Calculated properties

DFT (PBEsol) gives the (100) surface of TaNb10 (C2/m) (16.2 Å thick layer) a surface energy σ of 2.53 J m-2.
PET-OMat-S (machine-learned potential) predicts that the (11-20) surface of AuSnBi (P3m1) (4.2 Å thick layer) has a surface energy σ of 0.42 J m-2.